Calculated properties

Q: What does r2SCAN+rVV10 give for the etch step (*N)2(*NH)Hf(NH2) + HCl(g) → (*N)2(*NH)HfCl + NH3(g) (HCl replacing NH2; Hf in place of the reacting Si atom; the site also has a dative bond to *NH) on (0001)-oriented β-Si3N4 covered by NH2 and NH species at respective areal densities of 6.0 and 6.0 per nm² (1.50 nm² cell) (remark: the saddle covers only a later part of the step; the saddle may be that of another motion)?
A: The Hf-Cl distance at the transition state (a bond that the reaction forms) is 2.49 Å, the N-H distance at the transition state (a bond that the reaction forms) is 1.02 Å, the Cl-H distance at the transition state (a bond that the reaction breaks) is 2.29 Å and the Hf-N distance at the transition state (a bond that the reaction breaks) is 3.60 Å.